Simulation summary

formula & space group & case & lab value & functional & remark & result \\
\hline
BaSrMn2O6 & P-6m2 & spins alternating (0001) planes & - & DFT (PBE) & - & net magnetic moment 0.00 μB/atom \\
FeCoAgPb & F-43m & - & - & PET-OMat-S (machine-learned potential) & - & formation energy 0.53 eV/atom \\
TiGe & P63/mmc & - & - & DFT (PBEsol) & - & density of states within about 0.2 eV of the Fermi level 0.289 states/eV per atom; mean Fermi velocity 3.071 10⁵ m/s \\
AlSb & F-43m & - & bulk modulus = 58 GPa (zincblende) & PET-OMAD-S (machine-learned potential) & - & bulk modulus 48 GPa \\
MgCd2ZnS4 & Pm & - & - & PET-OMat-S (machine-learned potential) & - & bulk modulus 56 GPa \\
C15 ScAl2 & - & - & - & DFT (PBE) & - & density of states within about 0.2 eV of the Fermi level 0.608 states/eV per atom; shear modulus (Hill average) 69.10 GPa; Young's modulus (Hill average) 164.4 GPa; elastic constant C11 189.0 GPa; elastic constant C12 37.89 GPa; elastic constant C44 65.10 GPa \\
PbSnO2 & Cmc21 & at 4.5 GPa & - & rVV10 & - & mean electron effective mass 0.23 m_e \\
PdCu4Al4Sn & Cm & - & - & DFT (PBE) & doubtful: the k-mesh, or the interpolation on it, may be too coarse & density of states within about 0.2 eV of the Fermi level 0.232 states/eV per atom \\
Na2SnCl6 & Fm-3m & - & - & TPSS & - & volume 27.9 Å³/atom \\
half-Heusler lithium zinc phosphide & - & +1% uniaxial strain along [001] & - & DFT (PBEsol) & - & lowest optical phonon at the zone centre (negative if imaginary) 234.1 cm⁻¹; mean electronic relative permittivity 10.02; long-wavelength refractive index (mean over directions) 3.166 \\
ZnGeI4 & - & freestanding sheet & - & DFT (PBEsol) & - & electron affinity 4.03 eV \\
MgZnO2 & P3m1 & +3% biaxial strain in the (0001) plane, other dimensions held & - & DFT (PBEsol) & - & hole mass (harmonic mean over directions) 0.812 m_e; energy relative to the unstrained cell 19.29 meV/atom; mean in-plane stress, positive in tension 8.399 GPa \\
alpha-zirconium & - & +1.12% shear strain between [0001] and [1-100] & - & DFT (PBEsol) & without LO-TO splitting & highest zone-center phonon frequency 168 cm-1 \\
BaF2 & Fm-3m & on the lattice of SrF2 & unstrained BaF2 (fluorite, Fm-3m): static permittivity = 7.32 (298 K) & DFT (PBEsol) & - & static dielectric constant 5.7 \\
LaAlY2O6 & P3m1 & - & - & DFT (PBE) & - & mean electron effective mass 0.58 m_e \\
Pb2WReO6 & Fm-3m & - & - & DFT (PBE) & doubtful: it includes the strain energy of another functional's geometry & formation energy -1.33 eV/atom \\